First-principles data

PBEsol gives Ba2LiAuAs2 (barium lithium gold arsenide) (P-6m2, no. 187) (-1% biaxial strain in the (10-10) plane) (remark: without LO-TO splitting) a highest Γ-point phonon frequency of 362 cm-1.

HISS predicts that NiAu3In2 (P-3m1) (remark: without LO-TO splitting) has a highest Γ-point phonon frequency of 159 cm-1.

r2SCAN gives intermetallic Pt5Zn (C2/m, no. 12) (remark: without LO-TO splitting) a highest Γ-point phonon frequency of 200 cm-1.

MACE-MPA-0 (machine-learned potential) gives Sn3InN (tin indium nitride) (Pm-3m, no. 221) (remark: without LO-TO splitting) a highest Γ-point phonon frequency of 69 cm-1.

PBEsol gives NaLiTe (P4/nmm) (remark: without LO-TO splitting) a highest Γ-point phonon frequency of 364 cm-1.

r2SCAN predicts that ordered Ga0.875Al0.125N (R3m, no. 160) (remark: without LO-TO splitting) has a highest Γ-point phonon frequency of 807 cm-1.

PBEsol gives KClF2 (R-3m, no. 166) (remark: without LO-TO splitting) a highest Γ-point phonon frequency of 461 cm-1.

r²SCAN+rVV10 gives SnTe (tin telluride) (Pnma, no. 62) (-3% biaxial strain in the (100) plane) (remark: without LO-TO splitting) a highest Γ-point phonon frequency of 139 cm-1.

rVV10 predicts that TeOF2 (P1, no. 1) (remark: without LO-TO splitting) has a highest Γ-point phonon frequency of 707 cm-1.

r2SCAN predicts that intermetallic MgScPt (Cmcm, no. 63) (-4.5% biaxial strain in the (001) plane) (remark: without LO-TO splitting) has a highest Γ-point phonon frequency of 355 cm-1.

PBEsol gives InGaAl2N4 (I-42m) (+2.4% biaxial strain in the (001) plane) (remark: without LO-TO splitting) a highest Γ-point phonon frequency of 645 cm-1.

PBEsol gives IrCuAl6 (P4/mmm) (remark: without LO-TO splitting) a highest Γ-point phonon frequency of 372 cm-1.

r²SCAN+D3(BJ) gives LiIrO2 (lithium iridium oxide) (R-3m, no. 166) (remark: without LO-TO splitting) a highest Γ-point phonon frequency of 517 cm-1.

HSE06 predicts that InGa2Al3As6 (indium gallium aluminum arsenide) (P3m1, no. 156) (+1.5% biaxial strain in the (0001) plane) (remark: without LO-TO splitting) has a highest Γ-point phonon frequency of 378 cm-1.

r²SCAN+rVV10 predicts that SnSe2 (tin selenide) (R-3m, no. 166) (at 6 GPa) (remark: without LO-TO splitting) has a highest Γ-point phonon frequency of 263 cm-1.

PET-OMat-S (machine-learned potential) predicts that Li2CaSi (lithium calcium silicide) (F-43m, no. 216) (remark: without LO-TO splitting) has a highest Γ-point phonon frequency of 311 cm-1.

PBEsol predicts that intermetallic Ti3Sn (Pm-3m, no. 221) (+1% uniaxial strain along [111]) (remark: without LO-TO splitting) has a highest Γ-point phonon frequency of 249 cm-1.

SevenNet-l3i5 (machine-learned potential) predicts that NaRbK2OI2 (I4mm, no. 107) (remark: without LO-TO splitting) has a highest Γ-point phonon frequency of 310 cm-1.

PBEsol predicts that KLaTe2 (potassium lanthanum telluride) (R3m, no. 160) (remark: without LO-TO splitting) has a highest Γ-point phonon frequency of 151 cm-1.

HSE06 gives A15 Ta3Au (+1% uniaxial strain along [001]) (remark: without LO-TO splitting) a highest Γ-point phonon frequency of 250 cm-1.

HISS predicts that SrMg2H6 (strontium magnesium hydride) (P-31m, no. 162) (-2.25% biaxial strain in the (11-20) plane, other dimensions held) (remark: without LO-TO splitting) has a highest Γ-point phonon frequency of 1424 cm-1.

PBEsol gives NaZr2AsTe2 (R-3m) (remark: without LO-TO splitting) a highest Γ-point phonon frequency of 254 cm-1.

r2SCAN gives Cs2AgTaSe4 (Fddd) (+2% uniaxial strain along [010]) (remark: without LO-TO splitting) a highest Γ-point phonon frequency of 281 cm-1.

r²SCAN+D3(BJ)-ATM predicts that KSrRhF6 (potassium strontium rhodium fluoride) (P312, no. 149) (remark: without LO-TO splitting) has a highest Γ-point phonon frequency of 532 cm-1.

PBEsol gives In3Ga4As7 (indium gallium arsenide) (R3m, no. 160) (remark: without LO-TO splitting) a highest Γ-point phonon frequency of 263 cm-1.

PBEsol gives Cs2P2SO5 (Imm2, no. 44) (+2% biaxial strain in the (001) plane) (remark: without LO-TO splitting) a highest Γ-point phonon frequency of 1220 cm-1.

LDA predicts that In3AlN3P (P3m1, no. 156) (remark: without LO-TO splitting) has a highest Γ-point phonon frequency of 710 cm-1.

r2SCAN predicts that ordered Al0.5Ga1.5Se3 (P1, no. 1) (on the lattice of AlGa3S6) (remark: without LO-TO splitting) has a highest Γ-point phonon frequency of 433 cm-1.

PBEsol gives ordered Hg0.2Zn0.8S0.6Te0.4 (Imm2, no. 44) (remark: without LO-TO splitting) a highest Γ-point phonon frequency of 289 cm-1.

r2SCAN gives ordered PtI0.5Br1.5 (P1, no. 1) (-3% biaxial strain in the (001) plane) (remark: without LO-TO splitting) a highest Γ-point phonon frequency of 240 cm-1.

SevenNet-0 (machine-learned potential) gives ordered Hf0.5Zr1.5Pd (P4mm, no. 99) (at 8 GPa) (remark: without LO-TO splitting) a highest Γ-point phonon frequency of 213 cm-1.

r2SCAN predicts that intermetallic PtMn (Pm-3m, no. 221) (on the lattice of NiMn) (remark: without LO-TO splitting) has a highest Γ-point phonon frequency of 302 cm-1.